Calculated properties

We ran r2SCAN on Ta substituting for Pd in PdSe2 [Pa-3] (1 in 8) (remark: doubtful) and found that its substitution energy E_sub is -0.47 eV.
We ran HSE06 on ordered Al0.25Ga0.75Sb0.5As0.5 [Amm2, orthorhombic] and found that its calculated band gap is 0.80 eV.
We ran r²SCAN+D3(BJ)-ATM on neutral antisite Br on the N sublattice in Li5NBr2 [Immm, orthorhombic] (40-atom host supercell, chemical potentials taken from the elemental phases) and found that its defect formation energy is 2.44 eV.
When a neutral H interstitial defect in Fe15Pd [Pm-3m, cubic] (supercell of 32 atoms, under iron-rich conditions) is calculated with r2SCAN, the defect formation energy is 0.11 eV.
When the (10-10) surface of In6N3PAs2 [P31m] (5.8 Å film) is calculated with PBEsol, the calculated direct gap Eg,dir is 0.611 eV.
We ran MACE-MPA-0 (machine-learned potential) on a neutral missing Si atom in GdFeSi [P4/nmm, tetragonal] (24-atom host supercell, chemical potentials taken from the elemental phases) and found that its defect formation energy is 3.72 eV.
When Y4RuPt3(110) surface [P4/mmm, tetragonal] (film thickness 4.8 Å) is calculated with optPBE-vdW, the electron work function is 3.18 eV.
When a (110) thin film of Pt2Ag3 (thickness ≈ 9 Å, indexed as {210} in the underlying cubic cell, Cu substituted for the outermost Ag) is calculated with PBEsol, the near-Fermi-level density of states (DOS, window half-width ≈ 0.2 eV) is 0.618 states/eV per atom.
We ran r²SCAN+SOC on CuIn(100) surface [I4/m, tetragonal] (film thickness 9.4 Å) and found that its near-Fermi-level density of states (DOS, window half-width ≈ 0.2 eV) is 0.456 states/eV per atom.
When PuGe3(111) surface [Pm-3m, cubic] (film thickness 9.7 Å) is calculated with PBEsol+D3(BJ) (remark: not the ground state; doubtful), the near-Fermi-level density of states (DOS, window half-width ≈ 0.2 eV) is 1.909 states/eV per atom.
When Ir substituting for Pt in Ca2PtSi [R3m] (1 in 7) is calculated with BEEF-vdW (remark: doubtful: it includes the strain energy of another functional's geometry), the substitution energy E_sub is 0.59 eV.
We ran PBEsol on substitutional Li on the Ag site in AgCu6 [I4/mmm, tetragonal] (1 in every 5 substituted) and found that its near-Fermi-level density of states (DOS, window half-width ≈ 0.4 eV) is 0.286 states/eV per atom.
We ran rMS-RPBEl on Na2MnSnSe4 [P-4, tetragonal] and found that its largest single-site spin moment (m_max) is 4.353 μB.
When a neutral Ca-on-Mn antisite in BaCaMn2O5 [P4/mmm] (36-atom cell, from the pure elements) is calculated with HSE06 (remark: not the ground state; doubtful: it includes the strain energy of another functional's geometry), the defect formation energy is -0.38 eV.
We ran r2SCAN on Nb4VW3 [Cmmm, orthorhombic] and found that its K0 is 224 GPa.
We ran r2SCAN on substitutional Mn on the Ga site (site 1 of 3) in Ga7Te10 [R32, rhombohedral] (1 in every 14 substituted) and found that its lattice parameter a is 14.65 Å, its cell parameter along the c axis is 18.02 Å, its doped-site bond distance d_avg, averaged over the 4 nearest neighbours is 2.689 Å and its relative variation of the volume per atom is 0.697 %.
We ran PBEsol on a (101) thin film of Au2SiTe4 (thickness: approx. 10 Å, indexing: ordered cell) and found that its electron work function is 4.87 eV.
When CuMn5S8 [F-43m, cubic] is calculated with HSE06, the near-Fermi-level density of states (DOS, window half-width ≈ 0.4 eV) is 0.299 states/eV per atom, the spin polarisation near the Fermi level is 98.65 % and the largest single-site spin moment (m_max) is 3.978 μB.
When Hf2NbVN4 [Cm] is calculated with rMS-RPBEl (remark: doubtful: it includes the strain energy of another functional's geometry), the formation energy from the elements is -1.27 eV atom⁻¹.
When substitutional Rh on the Co site (site 2 of 4) in TaNb2MoCo8 [P3m1, trigonal] (1 in every 24 substituted) is calculated with PBEsol, the near-Fermi-level density of states (DOS, window half-width ≈ 0.4 eV) is 1.479 states/eV per atom, the spin polarisation near the Fermi level is -3.43 % and the largest single-site spin moment (m_max) is 0.478 μB.
We ran r2SCAN on TiTa2Ru4Al(11-20) surface [R-3m, rhombohedral] (film thickness 4.3 Å) and found that its near-Fermi-level density of states (DOS, window half-width ≈ 0.2 eV) is 0.594 states/eV per atom.
When substitutional Hf on the vanadium site in VAl2B2O7 [R32, rhombohedral] (1 in every 4 substituted) is calculated with r2SCAN, the net magnetic moment of the simulation cell (spin only) is 11 μB and the largest single-site spin moment (m_max) is 2.459 μB.
When Sc3Co2Pd(110) surface [P4/mmm, tetragonal] (film thickness 4.4 Å) is calculated with r2SCAN, the net magnetic moment μ is 0.21 μB/atom.
We ran HSE06 on substitutional Nb on the Sn site in rock-salt stannous selenide (6.25% Nb-doped) (remark: doubtful: the moment doesn't fit the electron count, so bands are partly filled on this k-mesh) and found that its calculated energy gap between occupied and unoccupied states is 0.000 eV, its net magnetic moment of the simulation cell (spin only) is 3.25 μB and its largest single-site spin moment (m_max) is 2.195 μB.
We ran DD-r²SCANH on wurtzite cadmium monosulfide and found that its calculated maximum gap around the Fermi energy is 2.769 eV and its calculated energy gap between occupied and unoccupied states is 2.769 eV. In the lab, CdS (P63mc) shows a band gap of 2.42 eV (wurtzite, at Γ).
We ran rMS-RPBEl on substitutional Pb on the Ga site in TiRhPdGa [I-4m2, tetragonal] (1 in every 8 substituted) (remark: doubtful: it includes the strain energy of another functional's geometry) and found that its substitution energy E_sub is 2.05 eV.
We ran r²SCAN+D4 on a neutral missing As atom (next to 2 Ga and 2 In) in ordered In0.4Ga0.4Al0.2As [I-4m2, tetragonal] (supercell of 30 atoms) and found that its calculated maximum gap around the Fermi energy is 0.604 eV and its calculated energy gap between occupied and unoccupied states is 0.000 eV.
When ordered Mg0.75Zn0.25WO4 [C2, monoclinic] is calculated with r2SCAN, the formation energy from the elements is -2.54 eV atom⁻¹.
We ran MS0 on a neutral Mg-on-Au antisite in MgAu2Bi [P4/mmm] (32-atom cell) (remark: doubtful) and found that its near-Fermi-level density of states (DOS, window half-width ≈ 0.4 eV) is 0.325 states/eV per atom.
We ran r2SCAN on barium divanadate(110) surface [C2/m, monoclinic] (film thickness 18.5 Å) and found that its E_vac − E_VBM is 5.89 eV.
We ran r2SCAN on Ru2Co3Ni2 [Cm, monoclinic] (remark: doubtful; without LO-TO splitting) and found that its highest Γ-point phonon frequency is 256 cm⁻¹.
We ran vdW-DF3-opt1 on ordered In0.4Ga0.6As0.2Sb0.8(100) surface [Imm2, orthorhombic] (film thickness 8.7 Å) and found that its CBM depth below vacuum is 4.17 eV.